DFT results

When the (100) surface plane of Li2BaAs2 [#139] (13.5-Å-thick slab) is calculated with TM, the ionization energy is 2.89 eV.
We ran HSE06 on the (100) surface plane of LiAuS2 [#12] (10.1-Å-thick slab) and found that its ionization energy is 6.53 eV.
When the (11-20) surface plane of InVSe2 [#187] (4.9-Å-thick slab) is calculated with HSE06, the ionization energy is 5.08 eV.
We ran LDA on a sheet of 2H-WTe2 [P63/mmc] (2 layers) and found that its ionization energy is 4.90 eV.